| Crystal | Symmetry | System | Method | Result |
|---|---|---|---|---|
| hcp Sn | P6_3/mmc | - | r2SCAN meta-GGA | N(E) within ~0.2 eV of EF 0.485 states/eV per atom; ⟨vF⟩ 13.53 10⁵ m/s; ΔE (vs. I4/mmm phase) 6.42 meV per atom |
| Nb2CSi | R-3m | at 5 GPa | r2SCAN meta-GGA | N(E) within ~0.2 eV of EF 0.565 states/eV per atom; ⟨vF⟩ 4.583 10⁵ m/s |
| 3R-NbSe2 | - | - | DFT-LDA | N(E) within ~0.2 eV of EF 0.869 states/eV per atom; ⟨vF⟩ 2.634 10⁵ m/s |
| Ba2TiTaO6 | P4/mmm | biaxial ε∥ = -2%, (110) plane | DFT (PBEsol) | N(E) within ~0.2 eV of EF 0.211 states/eV per atom; ⟨σ∥⟩ (tension positive) -8.306 GPa |
| NbMo3As4 | Pm | (001) in-plane biaxial strain of +1%, no out-of-plane cell relaxation | DFT (PBEsol) | N(E) within ~0.2 eV of EF 0.588 states/eV per atom; E_strained − E_unstrained 3.492 meV per atom; ⟨σ∥⟩ (tension positive) 3.394 GPa |
| PtPdSi4 | R-3m | - | RPBE | N(E) within ~0.2 eV of EF 0.457 states/eV per atom |
| Ta2HfW2C5 | C2/m | - | WC | N(E) within ~0.2 eV of EF 0.327 states/eV per atom |
| LuYOsCu | F-43m | on the lattice of LuYOsAg | DFT (PBEsol) | N(E) within ~0.2 eV of EF 0.557 states/eV per atom; ⟨vF⟩ 5.491 10⁵ m/s |
| AuIn2 | Fm-3m | (001) in-plane biaxial strain of +1%, no out-of-plane cell relaxation | DFT (PBE) | N(E) within ~0.2 eV of EF 0.354 states/eV per atom; ⟨vF⟩ 11.42 10⁵ m/s; E_strained − E_unstrained 1.766 meV per atom; ⟨σ∥⟩ (tension positive) 1.118 GPa |
| CsKFe4As4 | Cmmm | - | WC | N(E) within ~0.2 eV of EF 0.841 states/eV per atom; spin polarization around the Fermi energy -66.03 %; largest local spin magnetic moment μ_spin 0.887 μ_B |
| NiAl2 | P-3m1 | - | DFT (PBE) | N(E) within ~0.2 eV of EF 0.383 states/eV per atom; ⟨vF⟩ 6.340 10⁵ m/s |
| Zr2TiPdSi4 | Pm | uniaxial strain ∥ [001]: +4.5%, transverse dimensions constant | optB86b-vdW | N(E) within ~0.2 eV of EF 0.431 states/eV per atom |